First-principles data

formula & symmetry & theory & result \\
\hline
chromium germanide (CrGe) & P2$_{1}$3, No. 198 & r2SCAN meta-GGA & density 7.06 g/cm³; energy above competing phases 69 meV/atom; cohesive energy 3.62 eV/atom; states at Fermi level 0.36 per eV per atom \\
Ti$_2$MnNiGeSi & Pmn2$_1$ & r2SCAN+rVV10 & bulk modulus 154 GPa \\